Hf3 N8 Si3 (space group #146) by PET-OMat-S+D3(BJ) (machine-learned potential) → bulk elastic modulus 154 GPa
Cd1 Hg5 Te6 (space group #5), (001)-plane biaxial strain: +1% by DFT (LDA) → V/N 29 Å3/atom
hcp La, +1.6% equibiaxial strain in (0001), other strain components zero by PET-OMat-S (machine-learned potential) → lowest zone-center optical phonon frequency (negative if imaginary) 13.40 cm^-1
ZrPt2NiSi4 (space group Pm), -1.2% uniaxial strain along [001] by DFT-PBE → V/N 16 Å3/atom
Al8AsPSb6 (space group Amm2), +1.8% shear strain between [001] and [100] by mBJ → effective mass of electrons 0.27 m_e
Ag2 Co3 Cu1 (space group #156), (0001)-plane biaxial strain: +1.6% by DFT-PBE → strain along the (0001) plane normal -1.252 %
Br4 Cl2 Li2 Sn1 (space group #139) by DFT-PBEsol → D_calc 3.422 g/cm³, average nearest-neighbor distance 2.736 angstrom, cell length a 7.460 angstrom, c lattice constant 9.123 angstrom, average Li-site bond length (12 nearest neighbors) 3.569 angstrom
As6 In7 P1 (space group #146) by DFT-HSE06 → computed Eg (direct) 0.593 eV
Ga1 In3 P6 Y2 (space group #25), pressurized to 4 GPa by PET-MAD-S 1.6 (machine-learned potential) → V/N 20 Å3/atom
BaNiAl4O8 (space group Imm2) by DFT-r2SCAN → largest single-site spin moment (m_max) 1.700 μ_B
Ge1 Mg1 Y1 (space group #63) by MACE-MPA-0 (machine-learned potential) → modulus of rigidity (Hill average) 43.47 GPa, Young's modulus (Voigt–Reuss–Hill average) 105.5 GPa, Poisson's ratio from the Hill-averaged bulk and shear moduli 0.213, polycrystalline longitudinal sound velocity 5.110 km/s, polycrystalline shear wave velocity 3.085 km/s, ΘD (elastic) 359.6 K
Se4 Sn1 Ti1, 2D sheet by HSE03 (remark: doubtful: this k-mesh is coarse for a metal) → electron work function 5.7 eV